Calculated properties

- Ca2PtH4 (space group I4/mmm): PBEsol formation energy -0.66 eV/atom
- Sn₂NaAgCl₆ (space group #146): AM05 calculated smallest direct gap 3.402 eV